Ni_Mo+V_S defect complex in free-standing 2H-MoS2 single layer
functional: r2SCAN+rVV10
most stable charge with Fermi level in mid gap: 0.00 e

In-Ga-Zn oxide (amorphous, 2:1:3 metal atomic ratio), O atom (bonded to 2 In, 1 Ga and 1 Zn; to 1 In, 1 Ga and 1 Zn without the defect; 3.89 Å from the defect) at interstitial H (charge -1; as a hydroxyl; nearest metals Zn at 2.4 Å, Zn at 2.5 Å, Ga at 2.5 Å, In at 2.8 Å and Ga at 3.0 Å)
functional: r²SCAN
remark: such values missed their lab check; a learned potential made the glass; metals trap two of the electrons, and in HSE06 such forms are almost never as stable as charge +1; includes a lasting rearrangement of the glass
quadrupole coupling C_Q of ¹⁷O: 2.44 MHz
field-gradient asymmetry η: 0.08

amorphous In-Zn oxide (In:Zn = 2:1), In atom (with a share of the trapped electrons; neighbours O at 2.07, 2.16, 2.23 and 2.24 Å; nearest metal In at 2.91 Å; 1.88 Å from the defect) at an O vacancy with one H 2.5 Å away (charge -1; as H on metal; the missing O was bonded to 4 In; the metals nearest to the vacant site are In at 1.6 Å, In at 1.9 Å, In at 2.4 Å, In at 2.6 Å and Zn at 3.6 Å)
functional: HSE06 on r2SCAN geometries
remark: such values missed their lab check, which had only other elements; a learned potential made the glass; it may ionize in a larger cell; metals trap two of the electrons, and in HSE06 such forms are almost never as stable as charge +1
quadrupole coupling C_Q of ¹¹⁵In: 196 MHz
field-gradient asymmetry η: 0.77

a regular Si-O bond near the interface of SiO2 on Si0.5Ge0.5(001) strained to Si, 0.8 Å into the amorphous SiO2 from interface 1, total charge 0, reaction: Si-O + H2 → Si-H + H-O
functional: r²SCAN
remark: one path at one site in one model; not checked against measurements
energy of the initial state relative to the neutral site alone and H2 in the gas: -0.03 eV
energy of the transition state relative to the neutral site alone and H2 in the gas: 3.04 eV
energy of the final state relative to the neutral site alone and H2 in the gas: 2.35 eV

pristine Ir(111), surface Ir atom (bonded to 9 Ir, and to C of the adsorbate; 0.1 Å above the adsorbate-free surface's top heavy atom) beside the adsorbed product of the step AlMe2(OiPr) → AlMe(OiPr)* + Me*, coverage 0.98 per nm²
functional: r2SCAN+rVV10
remark: the product may have lower forms
shortest bond length Ir-Ir: 2.70 Å
longest bond length Ir-Ir: 2.78 Å
bond length Ir-C (to the adsorbate): 2.11 Å

the gas-phase addition OsO4 + N2H4 → OsO3(NH2NH)(OH)
functional: ωB97M-V//ωB97X-D3(BJ)
Eckart tunneling factor at the highest transition state (100 °C): 2.9
Eckart tunneling factor at the highest transition state (200 °C): 1.9
Eckart tunneling factor at the highest transition state (300 °C): 1.5
Eckart tunneling factor at the highest transition state (400 °C): 1.4

dangling bond on an N atom bonded to three Al, near the Al2O3–Al0.25Ga0.75N(0001) interface, 1.1 Å into the Al0.25Ga0.75N from interface 2, the N face, (000-1), of Al0.25Ga0.75N against Al2O3, total charge 0, reaction: N-H + H′2 → N-H′ + HH′
functional: RPBE + transition-state theory with a kT/h prefactor
remark: one path at one site in one model; not checked against measurements
log10 of the zero-point-corrected forward rate per second (at 125 °C): -9.0
log10 of the zero-point-corrected forward rate per second (at 400 °C): 0.2
log10 of the zero-point-corrected reverse rate per second (at 125 °C): -9.0
log10 of the zero-point-corrected reverse rate per second (at 400 °C): 0.2

monoclinic ZrO2 (P21/c), Sc on Zr's site next to Sc on Zr's site, charge -1, spin 1/2, about C1 symmetry, nucleus: Sc with 7 O at 2.06 to 2.27 Å, part of the defect, 2.15 Å from the atom with the most spin
functional: DD-PBE0 on HSE06 geometries
remark: transition-metal guests' couplings missed their lab check; this charge is never the stable one
isotropic ⁴⁵Sc hyperfine coupling a: -13.4 MHz
axial ⁴⁵Sc hyperfine coupling b (A∥ = a + 2b): 0.37 MHz